Computed values

α-quartz SiO2 (P3221), Nb on Si's site, charge -1, spin 1, about C2 symmetry, nucleus: O with 2 Si at 1.61 to 1.63 Å, 3.4 Å from the atom with the most spin, mean of 2 alike by DFT-HSE06 → isotropic hyperfine parameter a for ¹⁷O -0.55 MHz, electron–nuclear dipolar coupling constant T for ¹⁷O (A∥ = A_iso + 2T) -0.37 MHz, quadrupolar coupling constant χ of oxygen-17 -5.46 MHz, nuclear quadrupole coupling asymmetry η 0.19, spin density integrated over the atom's Voronoi cell 0.009 electrons, p-projected spin magnetization within the atom's PAW sphere 0.001 electrons